Compound, Symmetry, Method, Fröhlich polaron coupling constant α_e of conduction-band electrons, High-frequency dielectric constant ε_∞ used in the polaron model, Static relative permittivity ε_s entering the polaron model, Mean LO-phonon energy E_LO [meV]
trigonal rubidium aluminum tungstate, P-3m1, r²SCAN, 7.18, 2.74, 5.7, 57